Formula & Space group & Theory & Result \\
\hline
K2NaZnF6 & Fm-3m, no. 225 & GGA-PBEsol & G_VRH 19.62 GPa; Young's modulus (Voigt–Reuss–Hill average) 51.35 GPa; C11 82.49 GPa; C12 25.91 GPa; C44 15.30 GPa; νH 0.309 \\
Rb2SrMgSb2 & P-4m2, no. 115 & PET-OMAD-S (machine-learned potential) & G_VRH 10.01 GPa; Young's modulus (Voigt–Reuss–Hill average) 25.53 GPa; C11 33.03 GPa; C12 12.38 GPa; C13 12.32 GPa; C33 30.47 GPa \\